First-principles data

## InZn$_{2}$Mg in P4/mmm
DFT-r2SCAN results
Fermi-level density of states: 0.30 per eV per atom

## Pt$_{9}$Na$_{3}$B$_{5}$ in Cmcm
DFT-r2SCAN results
Fermi-level density of states: 0.12 per eV per atom

## Cu$_{4}$BaSb$_{2}$ in R-3m
DFT-r2SCAN results
Fermi-level density of states: 0.34 per eV per atom

## Bi$_{2}$Zr in C2/m
r2SCAN+rVV10 results
Fermi-level density of states: 0.30 per eV per atom

## ScMg4Zr in Pmmm
DFT-r2SCAN results
Fermi-level density of states: 0.87 per eV per atom

## LaRuSn2 in Cmcm
DFT-r2SCAN results
Fermi-level density of states: 0.51 per eV per atom

## TaZn8 in I4/mmm
DFT-r2SCAN results
Fermi-level density of states: 0.40 per eV per atom

## SnMnSb in Fmmm
DFT-r2SCAN results
Fermi-level density of states: 0.49 per eV per atom

## Ca6Pd5 in Immm
DFT-r2SCAN results
Fermi-level density of states: 0.36 per eV per atom

## MgRhSi in Pnma
DFT-r2SCAN results
Fermi-level density of states: 0.37 per eV per atom

## Ag$_{3}$Cu$_{2}$Pd$_{3}$ in Immm
DFT-r2SCAN results
Fermi-level density of states: 0.23 per eV per atom

## SnZrPo in P4/nmm
r2SCAN+rVV10 results
Fermi-level density of states: 0.18 per eV per atom